First-principles data

With optB88-vdW//r²SCAN+rVV10, we obtain for the reaction N-H* + Hf(MeCp)2Me(OMe) → N-Hf(MeCp)2Me* + MeOH (Hf(MeCp)2Me(OMe) = methoxo(methyl)bis(methylcyclopentadienyl)hafnium) at a full inhibitor layer of butanal (bound by butanal → C4H8O*; 0.9 per nm²) on amorphous Si3N4 surface with 4.3 NH2 nm⁻² and 4.3 NH nm⁻² (1.16 nm² cell) (remark: not checked against measurements; its edge-sharing tetrahedra may be unusually reactive; one patch of a glass that a learned potential made; the slab has a lower form) a TS energy relative to separated reactants of -0.11 eV, an activation barrier relative to the adsorbed state of 1.29 eV, an E_TS(inhibited) − E_TS(uninhibited), each at its best site of 0.12 eV, an E(adsorbed products) − E(separated reactants) of -0.67 eV and a ΔE_rxn (separated reactants → separated products) of -0.13 eV.
With ωB97M-V//r²SCAN+rVV10, we obtain for the reaction O-H* + RuCp2 → O-Ru(C5H5)* + CpH (RuCp2 = bis(cyclopentadienyl)ruthenium) at a full inhibitor layer of bis(dimethylamino)dimethylsilane (bound by SiMe2(NMe2)2 + H* → SiC4H12N* + C2H7N; 0.7 per nm²) on methylated a-SiO2 (SiOCH model) with 2.8 Si-CH3 and 1.4 OH per nm² (1.45 nm² cell) (remark: not checked against measurements; one patch of a glass that a learned potential made; the slab may have a lower form) a TS energy relative to separated reactants of 2.18 eV, an activation barrier relative to the adsorbed state of 2.87 eV, an E_TS(inhibited) − E_TS(uninhibited), each at its best site of 0.53 eV, an E(adsorbed products) − E(separated reactants) of 1.25 eV and a ΔE_rxn (separated reactants → separated products) of 2.60 eV.
With r²SCAN+rVV10, we obtain for the reaction [C4H9N]H* + HfCl4 → [C4H9N]HfCl3* + HCl at a full inhibitor layer of butylamine (bound by BuNH2 → C4H10N* + ½ H2; 6.1 per nm²), less one molecule per cell, on clean W(110) surface (1.48 nm² cell) (remark: not checked against measurements; from a constrained structure, not a true saddle; the top may be a constrained point on the way into the layer) a TS energy relative to separated reactants of 1.54 eV.
With rev-vdW-DF2 on r²SCAN+rVV10 geometries, we obtain for the reaction Al-O + CH3OH → Al-OCH3 + H-O of one molecule with one Al-O bond in vitreous Al2O3 (mean over 2 typical bonds) (remark: barely checked against measurements; a learned potential made the glass; probably about 0.2 eV too low, to judge by coupled cluster on molecules; the search is unsure in glasses with a metal; many such bonds gave no path; the molecule may have easier ways to react; at some sites the attacked bond doesn't fully break; a higher saddle may lie on the way; at some sites it includes a lasting rearrangement of the glass) a reaction barrier measured from the free molecule and the empty glass of 4.69 eV.
With rev-vdW-DF2//r²SCAN+rVV10, we obtain for the reaction HfCp(NMe2)3 → C11H22HfN3* + H* (by C-H scission; HfCp(NMe2)3 = (cyclopentadienyl)tris(dimethylamido)hafnium) at a full inhibitor layer of diethyl sulfide (bound by Et2S → C2H5S* + C2H5*; 2.5 per nm²) on clean Ru(0001) surface (1.57 nm² cell) (remark: not checked against measurements; an unconfirmed saddle; the inhibitors move aside, over an unknown barrier) a TS energy relative to separated reactants of 0.56 eV, an activation barrier relative to the adsorbed state of 1.33 eV and an E_TS(inhibited) − E_TS(uninhibited), each at its best site of 2.89 eV.